{"formula": "SrGa2S4", "sg": "Fddd", "xc": "the study of doping limits (r2SCAN, against HSE06's band edges)", "p-type doping limit relative to the valence band maximum [eV]": 0.07, "upper limit of the Fermi level under n-type doping, measured down from the CBM [eV]": 0.54}
{"formula": "triclinic AgZn3AlTeS4", "sg": "P1", "xc": "the study of doping limits (r2SCAN, against HSE06's band edges)", "p-type doping limit relative to the valence band maximum [eV]": 1.11, "upper limit of the Fermi level under n-type doping, measured down from the CBM [eV]": 1.00, "min(n-type doping limit below CBM, p-type doping limit above VBM) [eV]": 1.00}
{"formula": "Nd2SeS2", "sg": "Pnma", "xc": "the study of doping limits (r2SCAN, against HSE06's band edges)", "p-type doping limit relative to the valence band maximum [eV]": -0.12, "upper limit of the Fermi level under n-type doping, measured down from the CBM [eV]": -1.50}
{"formula": "monoclinic Cd2Al6Te11", "sg": "C2", "xc": "the study of doping limits (r2SCAN+rVV10, against HSE06's band edges)", "p-type doping limit relative to the valence band maximum [eV]": 0.77, "upper limit of the Fermi level under n-type doping, measured down from the CBM [eV]": 0.83, "min(n-type doping limit below CBM, p-type doping limit above VBM) [eV]": 0.77}